DFT results

Calculations on VCo2Si (space group Fm-3m) with PBEsol+SOC yield a D(E) averaged from about 0.2 eV below to about 0.2 eV above E_F of 1.168 states/eV per atom, a maximum spin magnetic moment on a single atom of 0.951 μ_B and a largest absolute orbital contribution to an atom's magnetic moment of 0.022 μ_B.